{"formula": "triclinic Li2IrI3Br3", "sg": "#1", "xc": "MACE-MPA-0 (machine-learned potential)", "remark": "doubtful: it includes the strain energy of another functional's geometry", "energy of mixing from Li2IrBr6 and Li2IrI6 in the P-31m structure [meV/atom]": -0.89}